Computed values

[PBEsol on HSE06 geometries] monoclinic gallium oxide, Mg substitutional on Ga next to a H interstitial (Mg_{Ga}–H_{i}), charge +1, spin 1/2, on the Ga site with 6 O at a mean 2.00 Å, about C1 symmetry, nucleus: Ga with 4 O at 1.80 to 1.92 Å, 1.92 Å from the atom with the most spin (remark: the isotropic part lacks core polarization): isotropic ⁶⁹Ga hyperfine coupling a = -59.4 MHz, axial ⁶⁹Ga hyperfine coupling b (A∥ = a + 2b) = 1.95 MHz
[r2SCAN-D4/SMD//B3LYP-D4] breaking of the Si-Ge bond in a cluster model of SiGe, Si(GeH3)3-GeH3, on reaction with OH⁻ in the aqueous phase, with 3 extra explicit water molecules and 1 M etchant, via an associative route (remark: this method missed its lab check; the change with temperature is unreliable; ωB97M-V's barriers for Ge and SiGe are far above those from measured etch rates): log10 of the Eyring rate per bond in s⁻¹ (80 °C, 1 mol/L of etchant) = 2.2
[r2SCAN+rVV10] epitaxial Ta film lattice-matched in plane to bare cubic TaN(100), 2 ML (remark: a soft, vacancy-free slab, unlike the real crystal; the slab's layers can slide, which moves energies by 0.2 eV): work function = 4.39 eV, shortest distance from the first layer to substrate N = 2.22 Å, Bader charge per atom of the first layer = 0.37 e, magnitude of the top layer's Hirshfeld spin moment per atom = 0.00 μB, top layer's d-band centre relative to the Fermi level = 0.74 eV
[ωB97M-V//ωB97X-D3(BJ)] loss of neutral PF3 from Ni(PF3)3⁻ to form Ni(PF3)2⁻ in the gas phase (remark: not checked against measurements; the double hybrid and the other functionals disagree): dissociation energy at 0 K = 2.25 eV
[scalar-relativistic CCSD(T)] isolated system of one neutral xenon atom and one neutral thallium atom, for the lowest-energy unrestricted determinant found (remark: less sure, as one determinant describes the pair poorly; unlike r2SCAN's): net number of unpaired spins (0.8 Å apart) = 3
[rev-vdW-DF2] P in place of one Si atom in the top plane of the Si-terminated Mo3Si(110) surface (remark: this method missed its lab check on pure metals): substitution energy (P taken from gaseous PH3 minus 3/2 H2, Si returned to solid Si) = -1.14 eV, segregation energy (from the like site 3.2 Å deep, negative if this site is favored) = -1.33 eV
[DFT-r2SCAN] amorphous In-Ga-Zn oxide (In:Ga:Zn = 1:1:2), O atom (neighbours Zn at 1.96 Å (which has 4 O), In at 2.05 Å (4 O), In at 2.14 Å (5 O); 2.45 Å from the defect) at an O vacancy (charge +2; the missing O was bonded to 2 In and 1 Ga; nearest metals In at 2.2 Å, Ga at 2.5 Å, In at 2.5 Å, Zn at 3.4 Å and In at 3.9 Å) (remark: such values missed their lab check; a learned potential made the glass; includes a lasting rearrangement of the glass): quadrupole coupling C_Q of ¹⁷O = 5.18 MHz, field-gradient asymmetry η = 0.57
[DD-r2SCAN] HfZrO4 [Pc], W on Hf's site, net spin 1 μB at charge -5 and 0 μB at charge -6 (remark: one charge is never the lowest (negative U); the same atoms are lower as another defect; a lower electronic state was found; an unsure charge correction; such barriers missed their lab check, and real ones can be far lower): classical capture barrier from the configuration-coordinate curves (electron capture at charge -5) = 0.23 eV, Marcus capture barrier (electron capture at charge -5) = 0.13 eV
[r2SCAN+rVV10] unsupported (100) slab of rutile SnO2 (space group P42/mnm) containing 6 cation layers, 2×1 in-plane cell, NH takes the place of 2 of the oxygen atoms per 30 Å² of each surface (remark: not checked against measurements; sensitive to the arrangement of H): mean cation Bader charge in cation layer 1 (counted from the face with the higher vacuum level) = 2.33 e, mean cation Bader charge in cation layer 2 (counted from the face with the higher vacuum level) = 2.56 e, mean cation Bader charge in cation layer 3 (counted from the face with the higher vacuum level) = 2.60 e, mean cation Bader charge in cation layer 4 (counted from the face with the higher vacuum level) = 2.60 e, mean cation Bader charge in cation layer 5 (counted from the face with the higher vacuum level) = 2.56 e, mean cation Bader charge in cation layer 6 (counted from the face with the higher vacuum level) = 2.32 e
[r2SCAN+rVV10] a-SiO2 terminated by OH at an areal density of 4.1 nm⁻², band of the O-H stretch of hydrogen-bonded OH bonded to Si (the lower in wavenumber of 2 such; one mode per cell) at the reacting site before the step O-H* + O-SiCl3* → (O)2SiCl2* + HCl (earlier: SiCl4 binds at O-H and loses Cl as HCl), 1.5 nm² per periodic cell (remark: one small patch, and a learned potential made the glass): mean length of the stretching bonds = 0.976 Å, Cartesian force constant between the bond's two atoms (along the bond) = 41.9 eV/Å², hydrogen-bond length from H to O = 1.69 Å
[DFT-r2SCAN] indium gallium zinc oxide (ZnInGaO4) [R3m, No. 160], Pt substitutional on In (Pt_{In}), ordered cell, defect charge +1: distance from Pt to O (the 6 nearest O) = 2.05 Å, stretching force constant between Pt and O (the 6 nearest O) = 9.9 eV/Å²
[LDA on r2SCAN geometries] Mg [P63/mmc], extrinsic stacking fault on (0001) (remark: not checked against measurements): fault energy = 58.4 mJ/m²
[ωB97M-V//ωB97X-D3(BJ)] gaseous W(CO)(NO), name: carbonyl(nitrosyl)tungsten (remark: not checked against measurements): vertical ionization energy = 7.38 eV
[RPBE] single Co adatom on Mo(110) with In in a quarter of its top layer (remark: the same calculation in r2SCAN+rVV10 missed its lab check on metal adatoms; the added element's arrangement is assumed): adsorption energy from the free atom (negative if bound) = -3.704 eV
[DFT-r2SCAN] monoclinic ZrO2 [P21/c], S on O's site, on the O site with 3 Zr neighbours at a mean 2.09 Å, net spin 0 μB at charge +2 and 1 μB at charge +1 (remark: it has rearranged away from the named sites; one charge is never the lowest (negative U); the host also self-traps holes; such energies were too low in their lab check): vertical photoionization energy (hole release from charge +2) = 3.77 eV
[rev-vdW-DF2] a single H adatom on bare AlN(10-10) (remark: the same calculation in r2SCAN+rVV10 missed its lab check on barriers): hopping diffusion barrier in the easiest direction = 1.533 eV, hopping diffusion barrier in the second easiest direction = 1.644 eV
[rev-vdW-DF2//r2SCAN+rVV10] bare TiN(100) slab, inhibitor layer of ethanethiol (bound by EtSH → C2H5S* + ½ H2), in-plane cell area 1.78 nm² (remark: r2SCAN+rVV10 missed its lab check on layers' densities and losses): reaction energy per added molecule (from 0 to 0.6 per nm²) = -1.21 eV, reaction energy per added molecule (from 0.6 to 1.1 per nm²) = -1.23 eV, reaction energy per added molecule (from 1.1 to 1.7 per nm²) = -1.23 eV, reaction energy per added molecule (from 1.7 to 2.2 per nm²) = -1.22 eV, reaction energy per added molecule (from 2.2 to 3.4 per nm²) = -1.18 eV, reaction energy per added molecule (from 3.4 to 3.9 per nm²) = -1.16 eV
[ωB97M-V//PBE0-D3(BJ)] gas-phase reaction Ag(hfac)(N2) → Ag(hfac) + N2, hfac: hexafluoroacetylacetonato (remark: not checked against measurements): bond dissociation enthalpy at 298 K = 31.2 kJ/mol, Gibbs energy of reaction at 298 K and 1 bar = -6 kJ/mol, Gibbs energy of reaction at 500 K and 1 bar = -33 kJ/mol, Gibbs energy of reaction at 700 K and 1 bar = -60 kJ/mol
[r2SCAN+rVV10//rev-vdW-DF2] solid Ni(C12H28NP2STe)2 (C12H28NP2STe has SMILES CC(C)P(=S)(N=P([Te-])(C(C)C)C(C)C)C(C)C), molecular solid, P-1, 1 f.u. per primitive cell (remark: the same calculation in rev-vdW-DF2 missed its lab check on differences between like compounds): static sublimation energy (no vibrations) = 229.3 kJ/mol, sublimation enthalpy at 298 K = 226.5 kJ/mol
[PBEsol on r2SCAN geometries] silicon (Si) [Fd-3m, No. 227], Si recoil, single 17.2 eV recoil along [1 -0.62 0.12] in a 144-atom cell at 0 K, 4-fold Si coordination, launched 43° from the vector to a bonded neighbour, initial line of flight passing 1.0 Å from the Si atom 3.7 Å ahead (remark: not checked against measurements): potential energy over the perfect crystal's (at the trajectory's highest frame) = 12.59 eV
[r2SCAN + a Boltzmann size-effect model] L12 PdCu3 [Pm-3m], (001) top surface, current in that plane and perpendicular to [100], single crystal with fully diffuse surfaces (remark: not checked against measurements; its bulk resistivity comes from a calculation that missed its lab check): thin-film resistivity at 295 K (5 nm thick) = 7.95 μΩ cm, thin-film resistivity at 295 K (10 nm thick) = 5.79 μΩ cm, thin-film resistivity at 295 K (20 nm thick) = 4.42 μΩ cm
[LAK on r2SCAN geometries] amorphous oxide of In and Ga in the atomic ratio 1:5, Ga atom (bonded to 4 O; 3.39 Å from the defect) at an O vacancy holding one H (charge -1; as H on metal; the missing O was bonded to 1 In and 2 Ga; nearest metals Ga at 1.9 Å, In at 2.0 Å, Ga at 2.4 Å, Ga at 3.4 Å and Ga at 3.6 Å) (remark: such values missed their lab check; a learned potential made the glass; metals trap two of the electrons, and in HSE06 such forms are almost never as stable as charge +1): quadrupole coupling C_Q of ⁷¹Ga = 19.0 MHz
[B2GP-PLYP-D3(BJ)//ωB97X-D3(BJ)] dissociative (e,2e) reaction of gas-phase SiCl3 leading to neutral SiCl2 and the Cl⁺ ion (remark: not checked against measurements): thermochemical threshold energy at 0 K = 15.72 eV
[CCSD(T)//PBE0-D3(BJ)] the gas-phase reaction AlMe2Cl + NH3 → AlMe2(NH2) + HCl (remark: not checked against measurements): reaction enthalpy at 298 K = 69.6 kJ/mol
[rev-vdW-DF2] solid C12H27B (SMILES CC(C)(C)B(C(C)(C)C)C(C)(C)C), molecular crystal, space group P63 (remark: this method missed its lab check on differences between like compounds; probably too high, as the crystal has no thermal expansion or disorder): sublimation entropy at 298 K and 1 bar = 184 J/(mol K)
[TASK] dangling bond on an N atom bonded to three Ga, near the HfO2–GaN(0001) interface, HfO2/GaN interface 2, nitrogen-polar (000-1) orientation of the GaN, 1.3 Å into the GaN (remark: one site in one model; the defect moves or rebonds away from this site; the same calculation in HSE06 failed its lab check on Si and SiC): transition level above valence band of GaN (+1/-1) = 0.91 eV
[DFT-r2SCAN] amorphous In-Ga-Zn oxide (In:Ga:Zn = 2:1:1), O atom (bonded to 2 In and 1 Ga; 3.18 Å from the defect) at an O vacancy (charge +2; the missing O was bonded to 1 In, 1 Ga and 1 Zn; nearest metals Ga at 2.1 Å, Zn at 2.1 Å, In at 2.3 Å, In at 3.7 Å and In at 3.8 Å) (remark: such values missed their lab check; a learned potential made the glass): quadrupole coupling C_Q of ¹⁷O = 5.69 MHz, field-gradient asymmetry η = 0.32
[r2SCAN ΔSCF] amorphous In-Ga-Zn-O (In:Ga:Zn = 4:2:3), O atom (neighbours Zn at 1.95 Å (which has 5 O), In at 2.04 Å (5 O), In at 2.12 Å (6 O); 2.78 Å from the defect) at an O vacancy (charge 0; the missing O was bonded to 4 In; nearest metals In at 2.2 Å, In at 2.2 Å, In at 2.4 Å, In at 2.4 Å and In at 3.1 Å) (remark: not checked against measurements; a learned potential made the glass): core-level O 1s binding-energy shift (relative to its element's mean in the defect-free film) = -0.89 eV
[DFT-r2SCAN] polar orthorhombic (Pca21) ZrO2 with Ga on 12.5% of the cation sites and compensating vacancies on 3.12% of the O sites, (001) film at 0% biaxial strain, one quasi-random Zr28Ga4O62 cell, single domain, axis 1 the long one and 3 along the polarization as counted from fluorite (remark: not checked against measurements; the polar phase is strongly distorted): elastic constant C44 = 63 GPa, elastic constant C55 = 42 GPa, elastic constant C66 = 56 GPa
[optB86b-vdW on r2SCAN geometries] NbN [P-6m2], dissolved Mo, rich limits set by the pure elements or spontaneous vacancies, ignoring other compounds (remark: the same calculation in r2SCAN missed its lab check): equilibrium activation energy of diffusion by Nb vacancies, from its most stable site (Nb-rich) = 6.85 eV, equilibrium activation energy of diffusion by Nb vacancies, from its most stable site (N-rich) = 4.18 eV
[PBEsol on r2SCAN geometries] Rh [Fm-3m], Se on Rh's site at the top of the slip by 1/6[11-2] on (111) (remark: not checked against measurements): segregation energy (on the site nearest the fault plane, negative if bound) = -0.325 eV
[r2SCAN-D4/SMD//B3LYP-D4] aqueous oxidation of the Si-H bond of SiH-H on an edge of a ten-atom cage cut from silicon and capped with H, as on a (100) face (a cluster model of silicon) by H2O2, with 3 extra water molecules treated explicitly, 1 mol L⁻¹ etchant, oxidation via a multistep mechanism (remark: this method missed its lab check): Gibbs energy of the reactant complex relative to the separated reactants (25 °C) = 30.1 kJ/mol, Gibbs energy of the intermediate relative to the separated reactants (adduct, 25 °C) = 87.0 kJ/mol, Gibbs energy of the second transition state relative to the separated reactants (H-O forms, Si-H breaks and O-O breaks, 25 °C) = 94.2 kJ/mol, Gibbs energy of the product complex relative to the separated reactants (25 °C) = -389.1 kJ/mol